With r2SCAN, we obtain for Ca2RhAlO6 (C2/m, #12) a crystallographic density D_x of 4.740 g/cm3, a mean NN distance of 1.978 Å, a cell length a of 9.220 Å, a unit-cell edge length b of 5.320 Å, a c-axis lattice parameter of 5.384 Å and an interaxial angle β in the conventional cell of 125.7 °.
Calculations on HgMnBr6 (C2/m, #12) with r²SCAN+rVV10 yield a crystallographic density D_x of 5.417 g/cm3, a mean NN distance of 2.491 Å, a cell length a of 6.707 Å, a unit-cell edge length b of 10.96 Å, a c-axis lattice parameter of 6.540 Å and an interaxial angle β in the conventional cell of 110.4 °.
With r2SCAN, we obtain for Zr2WC2 (P4/mbm, #127) a crystallographic density D_x of 9.980 g/cm3, a mean NN distance of 2.313 Å, a cell length a of 6.221 Å, a c-axis lattice parameter of 3.356 Å and an average distance from the C site to its 9 nearest neighbors of 2.499 Å.
Calculations on LuGaB2O6 (R-3) with r2SCAN yield a crystallographic density D_x of 6.068 g/cm3, a mean NN distance of 1.527 Å, a cell length a of 4.739 Å, a c-axis lattice parameter of 15.29 Å and an average distance from the Lu site to its 6 nearest neighbors of 2.247 Å.
With PBEsol, we obtain for ScMn3Cu12 (P4/mmm, #123) (remark: not the ground state) a crystallographic density D_x of 8.066 g/cm3, a mean NN distance of 2.572 Å, a cell length a of 3.688 Å, a c-axis lattice parameter of 14.72 Å and an average distance from the Cu site to its 12 nearest neighbors of 2.606 Å.
With r2SCAN, we obtain for In6AlP7 (R3m) a crystallographic density D_x of 4.436 g/cm3, a mean NN distance of 2.511 Å, a cell length a of 4.131 Å, a c-axis lattice parameter of 70.90 Å and an average distance from the P site to its 4 nearest neighbors of 2.531 Å.
With PBEsol, we obtain for TlSnBi (I4mm, #107) a crystallographic density D_x of 10.14 g/cm3, a mean NN distance of 3.275 Å, a cell length a of 3.754 Å, a c-axis lattice parameter of 12.36 Å and an average distance from the Tl site to its 12 nearest neighbors of 3.545 Å.
Calculations on Y4Hf3 (I4/mmm) with PBEsol yield a crystallographic density D_x of 8.059 g/cm3, a mean NN distance of 3.217 Å, a cell length a of 3.283 Å, a c-axis lattice parameter of 34.07 Å and an average distance from the Hf site to its 12 nearest neighbors of 3.242 Å.
With r2SCAN, we obtain for KCrF2Cl2 (P4/mmm, #123) (remark: not the ground state) a crystallographic density D_x of 2.794 g/cm3, a mean NN distance of 2.274 Å, a cell length a of 3.857 Å, a c-axis lattice parameter of 7.990 Å and an average distance from the Cr site to its 4 nearest neighbors of 1.929 Å.
With HSE06, we obtain for Be2SnSiPAs3 (P1, #1) a crystallographic density D_x of 4.415 g/cm3, a mean NN distance of 2.259 Å, a cell length a of 5.404 Å, a unit-cell edge length b of 5.405 Å, a c-axis lattice parameter of 6.622 Å and an average distance from the Si site to its 4 nearest neighbors of 2.349 Å.
Calculations on Sr2ScNbO6 (I4/m, #87) with r2SCAN yield a crystallographic density D_x of 5.165 g/cm3, a mean NN distance of 2.123 Å, a cell length a of 5.674 Å, a c-axis lattice parameter of 8.172 Å and an average distance from the Sc site to its 6 nearest neighbors of 2.096 Å.
With r2SCAN, we obtain for CoNi12Li3 (P4/mmm, #123) a crystallographic density D_x of 7.722 g/cm3, a mean NN distance of 2.451 Å, a cell length a of 3.485 Å, a c-axis lattice parameter of 13.89 Å and an average distance from the Li site to its 12 nearest neighbors of 2.464 Å.
With PBEsol, we obtain for Ni (Im-3m) a crystallographic density D_x of 9.324 g/cm3, a mean NN distance of 2.386 Å, a cell length a of 2.755 Å and an average distance from the Ni site to its 8 nearest neighbors of 2.386 Å. In experiments on Ni (bcc, Im-3m), a = 2.82 Å (film, for GaAs(001), epitaxial on GaAs(001), grown at 170 K). In experiments on Ni (cubic, Fm-3m), the density is 8.9 g/cm³ (293 K).
With r2SCAN, we obtain for Nb6Fe7 mu phase a crystallographic density D_x of 8.362 g/cm3, a mean NN distance of 2.573 Å, a cell length a of 4.916 Å, a c-axis lattice parameter of 27.00 Å and a first-shell ⟨d⟩ at the Fe site of 2.665 Å.
Calculations on WPtS2Se2 (Cm, #8) with r²SCAN+D3(BJ) yield a crystallographic density D_x of 8.231 g/cm3, a mean NN distance of 2.406 Å, a cell length a of 13.09 Å, a unit-cell edge length b of 3.393 Å, a c-axis lattice parameter of 6.102 Å and an interaxial angle β in the conventional cell of 116.5 °.
Calculations on CaZrN2 (I41/amd) with PBEsol yield a crystallographic density D_x of 5.128 g/cm3, a mean NN distance of 2.233 Å, a cell length a of 4.659 Å, a c-axis lattice parameter of 9.509 Å and an average distance from the Ca site to its 6 nearest neighbors of 2.409 Å.